Calculated properties

r²SCAN+SOC gives a neutral copper-on-platinum antisite (CuPt) in CuPdPtHf (I-4m2, no. 119) (32-site supercell) a DOS within ~0.4 eV of EF of 0.346 states/eV per atom.
MACE-MPA-0 (machine-learned potential) gives Sn2Al3CoZr3 (P-62m, no. 189) a modulus of rigidity (Hill average) of 51.91 GPa, an E_VRH of 132.6 GPa, an elastic stiffness constant C11 of 146.2 GPa, an elastic stiffness constant C12 of 77.52 GPa, an elastic stiffness constant C13 of 68.99 GPa and an elastic stiffness constant C33 of 172.4 GPa.
HSE gives substitutional boron on the nitrogen site (BN) (site 1 of 5) in TiHf3N4 (C2/m, no. 12) (substituted fraction x = 1/24) (remark: doubtful: it includes the strain energy of another functional's geometry) a substitution energy of 1.87 eV.
r²SCAN gives substitutional platinum on the niobium site (PtNb) in A15 AuNb3 (substituted fraction x = 1/24) a unit-cell edge length a of 5.207 Å, a mean dopant-site bond length (CN = 14) of 3.013 Å and a volumetric strain based on volume per atom of -0.576 %.
PET-OMat-S (machine-learned potential) predicts that a neutral In-on-Al antisite (site 4 of 9) in InAl9Sb10 (P1) (40-atom cell, from the pure elements) has an energy of formation of 0.15 eV.
HSE predicts that the neutral lanthanum vacancy (VLa) in RuLa2N3 (Immm, no. 71) (30-site supercell) has a DOS within ~0.4 eV of EF of 0.390 states/eV per atom.
GGA-PBEsol predicts that substitutional tantalum on the chromium site (TaCr) (site 3 of 3) in Cr5Ba5O14 (P-3m1, no. 164) (substituted fraction x = 1/5) (remark: not the ground state) has a computed widest band gap in the vicinity of the Fermi level of 0.348 eV and a computed energy separation between the highest filled and lowest empty states of 0.348 eV.
HSE predicts that Se substituting for Br in Cs2GeCl5Br (I4mm) (1 in 4) (remark: doubtful) has a computed widest band gap in the vicinity of the Fermi level of 1.560 eV.